Calculated properties

r2SCAN gives CuAuSn [I4/mmm] a main component Vzz of the EFG tensor at Au of -7.33 ×10²¹ V/m² and a quadrupole asymmetry parameter for gold of 0.00.
r²SCAN + spin-orbit coupling gives Mo2MnGaN [P4/mmm] an orbital magnetic moment of manganese with spins along c of 0.031 Bohr magnetons and a Mo orbital moment for magnetization along the a axis of -0.003 Bohr magnetons.
r2SCAN predicts that La6N4Te [Cmcm] has a formation enthalpy of -1.44 eV per atom.
r²SCAN + spin-orbit coupling gives VNi2Pt2 [C2/m] a V orbital moment for magnetization along the b axis of -0.007 Bohr magnetons, a Ni orbital moment for magnetization along the b axis of 0.014 Bohr magnetons, a m_orb(V) for M ∥ [−0.15 0 1] of -0.005 Bohr magnetons, a m_orb(Ni) for M ∥ [−0.15 0 1] of 0.028 Bohr magnetons and a m_orb(Pt) for M ∥ [−0.15 0 1] of 0.032 Bohr magnetons.